Computed values

Calculations on an As dangling bond (backed by three Ga) with added H near the interface of HfO2 on GaAs(110) (1.1 Å into the GaAs from interface 2, the lower (110) face of GaAs against HfO2) with r2SCAN (remark: one site in one model; one charge is only metastable; a lower structure may be missing; a nearby site is lower; a lower state of another sort isn't counted; includes a wider rearrangement of the stack; its depth differs with its charge; the same calculation in HSE06 missed its lab check) yield a defect transition level (0/-2) above E_V of GaAs of 1.14 eV. With HISS, we obtain for an O vacancy with added F near the interface of Al2O3 on Ga-terminated GaAs(001) (0.1 Å into the amorphous Al2O3 from interface 1, the upper cation-terminated (001) face of GaAs against Al2O3) (remark: one site in one model; a metastable level in HSE06; the same calculation in HSE06 missed its lab check) a defect transition level (0/-1) above E_V of GaAs of 0.73 eV.